Simulation summary

compound & symmetry & theory & density ρ [g cm⁻³] & energy above the convex hull of competing phases [meV atom⁻¹] & E$_{coh}$ per atom [eV per atom] & electronic density of states at the Fermi level N(E$_F$) [per eV per atom] \\
\hline
LiTaB$_3$ & R$\bar{3}$m & r2SCAN & 7.08 & 29 & 6.16 & 0.21 \\